compound & space group & case & theory & remark & result \\
\hline
initially bare MgO(100), after replacing 11.4 O per nm² by 2 F each & - & reaction O(surface) + F2(g) → 2 F(surface) + 1/2 O2(g), 1.41 nm² cell & rev-vdW-DF2//r2SCAN+rVV10 & not checked against measurements; a rebuilt layer, which a real surface needn't reach; the slab may be too thin & mean reaction energy (from zero up to this coverage) -5.03 eV \\
aqueous cleavage of the Si-O bond of Si(OH)3-OAs(OH)2 (a cluster model of arsenic-doped oxide) by water (helped by H3PO4) & - & 3 additional explicit water molecules, 1 M etchant, associative mechanism & LC-ωPBE-D3(BJ)/SMD//B3LYP-D4 & this method missed its lab check & Gibbs energy of the reactant complex relative to the separated reactants (25 °C) 23.7 kJ/mol; Gibbs energy of the first intermediate relative to the separated reactants (adduct, 25 °C) 56.1 kJ/mol; Gibbs energy of the second transition state relative to the separated reactants (H transfer, 25 °C) 68.0 kJ/mol; Gibbs energy of the second intermediate relative to the separated reactants (adduct, 25 °C) 69.5 kJ/mol; Gibbs energy of the third transition state relative to the separated reactants (Si-O breaks and 2 H transfers, 25 °C) 71.5 kJ/mol; Gibbs energy of the product complex relative to the separated reactants (25 °C) 22.1 kJ/mol \\
AlMo3(110) & Pm-3n & outer planes as cut: Mo2/Mo2/Al2/Mo2 at depths of 0.0/0.9/1.8/2.6 Å & rev-vdW-DF2 & not checked against measurements & surface energy (at mid-range chemical potentials) 3.70 J/m2; surface energy (Al-poor limit) 3.65 J/m2; surface energy (Al-rich limit) 3.74 J/m2 \\
HF2⁻-mediated Si–N bond breaking in the Si(OH)2F-NHSiH3 cluster model of silicon nitride in water & - & 3 additional explicit water molecules, 1 M etchant, associative mechanism & r2SCAN-D4/SMD//B3LYP-D4 & this method missed its lab check; ωB97M-V's Si-N barriers are far below those from measured etch rates & Gibbs energy barrier at 25 °C (largest rise from the reactants or any minimum reached first) 26.0 kJ/mol; log10 of the Eyring rate per bond in s⁻¹ (25 °C, 1 mol/L of etchant) 8.2 \\
baddeleyite-type hafnia & - & v_Hf defect, total spin moment of 1 μB in the -3 charge state and 0 μB in the -4 charge state & DD-r2SCAN & one charge is never the lowest (negative U) & transition level above valence band (-3/-4) 2.42 eV; transition level below conduction band (-3/-4) 4.16 eV \\
HCOOH(ads) → CHOH(ads) + O(ads) on the Mo(110) surface & - & - & RPBE//rev-vdW-DF2 & not checked against measurements & reaction energy (each species adsorbed separately) -1.12 eV \\
isolated Tc⁰–Rh⁰ atom pair & - & head-on approach along the lowest potential curve found, at the stated c.m. energy & scalar-relativistic LDA & not checked against measurements & distance of closest approach (at 1000 eV) 0.685 Å; distance of closest approach (at 3000 eV) 0.4868 Å \\
isolated Tc⁰–Sb⁰ atom pair & - & head-on approach along the lowest potential curve found, at the stated c.m. energy & scalar-relativistic Hartree-Fock & not checked against measurements & distance of closest approach (at 1000 eV) 0.708 Å; distance of closest approach (at 3000 eV) 0.508 Å \\
InGaZnO4 (IGZO) & P2/m & Os_Ga defect, ordered cations, spin moment of 2 μB in the +3 charge state and 1 μB in the +2 charge state & HSE06 & such energies were too low in their lab check & vertical emission energy if radiative (electron capture at charge +3) 1.00 eV; vertical photoionization energy (electron release from charge +2) 2.89 eV; vertical emission energy if radiative (hole capture at charge +2) 0.13 eV; vertical photoionization energy (hole release from charge +3) 2.02 eV \\
BPt2 & P63/mmc & - & RPBE//rev-vdW-DF2 & not checked against measurements & harmonic enthalpy of formation at 298 K -0.198 eV/atom \\
alpha-aluminum oxide & - & Ga_Al defect, orientationally averaged, 1×10²⁰ cm⁻³ defects in the -2 charge state, Ga displaced from the lattice site on relaxation, without phonon–carrier scattering & r2SCAN + T-matrix and Boltzmann transport & this method missed its lab check on dopants that give free carriers; may not be converged in the phonon mesh & lattice thermal conductivity at 300 K (with only the defect's mass change) 34.4 W/(m K) \\
bare W(100) & - & one impact of a neutral 15 eV He atom, incident along the normal, on a line that passes 1.87 Å from W at the top and 1.94 Å from W at the top, slab at 0 K, at the moment of the greatest force on the projectile & r2SCAN & not checked against measurements; one trajectory, not a mean & potential energy (relative to the slab at rest and the projectile far away) 14.26 eV \\
gallium interstitial in amorphous Si2N2O & - & lowest-energy site per supercell, averaged over supercells & r2SCAN & not checked against measurements; a learned potential made the glass; the guest binds to a flaw of the glass in some cells; an electronic state is unsure & transition level above valence band (+1/0) 2.17 eV \\
COH on β-Mo2N(001) with both Mo and N atoms in the terminating layer & - & - & r2SCAN+rVV10//rev-vdW-DF2 & the same calculation in rev-vdW-DF2 missed its lab check & formation energy (against CH4(g), H2O(g) and H2(g)) 1.14 eV \\
amorphous multicomponent oxide with In, Ga and Zn cations in a mole ratio of 2:2:1 & - & O atom (bonded to 4 In; 2.73 Å from the defect) at interstitial H (charge -1; as a hydroxyl; nearest metals Ga at 2.6 Å, In at 2.6 Å, Ga at 2.6 Å, In at 2.7 Å and Ga at 3.1 Å) & HSE06 on r2SCAN geometries & such values missed their lab check; a learned potential made the glass; it may ionize in a larger cell; metals trap two of the electrons, and in HSE06 such forms are almost never as stable as charge +1 & quadrupole coupling C_Q of ¹⁷O -2.39 MHz \\
Cl-terminated Si0.5Ge0.5(100)-(2×1) (one Cl per dimer atom) & - & one impact of a neutral 25 eV Ar atom, incident along the normal, aimed at a point 0.1 Å from the middle of the widest gap between the top atoms, on a line that passes 1.85 Å from Ge 1.2 Å below the top and 0.23 Å from Ge 2.5 Å below the top, slab at 0 K, depths below the host's highest atom, negative above it & r2SCAN molecular dynamics & one trajectory, not a mean & gain in potential energy (at 237.8 fs) 12.27 eV; gain in potential energy (at 279.8 fs) 10.58 eV; gain in potential energy (at 363.8 fs) 10.37 eV \\
amorphous multicomponent oxide with In, Ga and Zn cations in a mole ratio of 1:1:4 & - & Ga atom (bonded to 4 O; 3.44 Å from the defect) at an O vacancy (charge +2; the missing O was bonded to 1 In and 3 Zn; nearest metals Zn at 2.0 Å, Zn at 2.3 Å, In at 2.4 Å, Zn at 2.6 Å and Zn at 3.3 Å) & r2SCAN & not checked against measurements; a learned potential made the glass; without the cell's charged background, about 0.2 eV higher per unit of positive charge; with the core hole its sign may differ & initial-state Ga 1s binding-energy shift (relative to its element's mean in the defect-free film) 0.33 eV; initial-state Ga 1s binding-energy shift (relative to the same atom without the defect) 0.30 eV \\
fluorinated (-111) surface of monoclinic HfO2 with 18.3 F atoms per nm² & - & reaction Hf* + 4 F* + 4 HCOOH(g) → Hf vacancy + Hf(HCOO)4(g) + 4 HF(g) at a top Hf atom (originally bonded to already come out onto the surface, 6.3 Å from its site, and has 6 F), after surface restructuring, in a cell of 1.31 nm² & RPBE//r2SCAN+rVV10 & r2SCAN+rVV10 missed its lab check on which materials etch; the surface has many rebuilt forms, and lower ones may exist; the surface is metastable, as it has a lower form & overall reaction energy per atom removed 2.75 eV \\
palladium cobaltate delafossite & - & - & RPBE + Boltzmann transport with electron-phonon scattering & the same calculation in r2SCAN missed its lab check on Hall coefficients for a constant mean free path; so anisotropic that a polycrystal's value can lie far from the mean; the functionals disagree on the Hall coefficient's sign & ordinary weak-field Hall coefficient at 295 K (negative if electron-like) (field along a) 7.30 ×10⁻¹⁰ m³/C; ordinary weak-field Hall coefficient at 295 K (negative if electron-like) (field along c) -0.369 ×10⁻¹⁰ m³/C; ordinary weak-field Hall coefficient at 295 K (negative if electron-like) (averaged over directions) 4.74 ×10⁻¹⁰ m³/C \\
S at the coincidence interface of Rh(111) with O-terminated α-quartz SiO2(0001) & - & one solute atom per 0.81 nm², matched at 13:4 surface cells, rotated by 13.9°, SiO2 strained by -1.5% and -1.5% & r2SCAN & not checked against measurements; an idealized interface, with no sites tried inside the SiO2 & segregation energy from a substitutional site in bulk Rh (negative if bound) (most stable site) -1.95 eV \\
gas-phase dissociative ionization e⁻ + Si(OMe)3(OEt) → Si(OMe)3 + OEt⁺ (rearranged) + 2 e⁻ & - & - & r2SCAN-D4//ωB97X-D3(BJ) & not checked against measurements & thermochemical threshold energy at 0 K 11.38 eV \\
the reaction IrH(PF3)4(g) → 1/3 Ir2P(s) + 1/3 Ir(s) + 11/3 PF3(g) + HF(g) & - & - & optB88-vdW//rev-vdW-DF2 & this method missed its lab check, putting depositions too far uphill & electronic reaction energy 2.10 eV; reaction free energy with each gas at 1 bar (200 °C) -0.83 eV; reaction free energy with each gas at 1 bar (300 °C) -1.40 eV; reaction free energy with each gas at 1 bar (400 °C) -1.95 eV \\
gas-phase dissociation Ru(allyl)(cod)⁻ → Ru(cod)⁻ + allyl & - & cod: 1,5-cyclooctadiene & ωB97M-V//ωB97X-D3(BJ) & not checked against measurements & dissociation energy at 0 K 3.92 eV \\
gas-phase formation of AlClF2 and Al(CH3)2F from AlF3 and Al(CH3)2Cl via ligand exchange & - & - & collision-limit rate theory on ωB97M-V//ωB97X-D3(BJ) & not checked against measurements; no saddle was found, and the real rate may be far lower; the pair may be trapped as a complex & log10 of an upper bound on the reaction probability per collision (100 °C, high-pressure limit) -0.1; log10 of an upper bound on the reaction probability per collision (200 °C, high-pressure limit) -0.1; log10 of an upper bound on the reaction probability per collision (300 °C, high-pressure limit) -0.1; log10 of an upper bound on the reaction probability per collision (400 °C, high-pressure limit) -0.1 \\